HSE06 on r2SCAN geometries run on underdense amorphous InGaZnO4 of density 5.53 g/cm³, Ga atom (bonded to 4 O; 3.88 Å from the defect) at an O vacancy (charge 0; the missing O was bonded to 1 In and 2 Ga; nearest metals Ga at 1.5 Å, In at 1.7 Å, Ga at 2.5 Å, Zn at 3.3 Å and In at 3.4 Å) (remark: such values missed their lab check; a learned potential made the glass) finished: quadrupole coupling C_Q of ⁷¹Ga = 19.2 MHz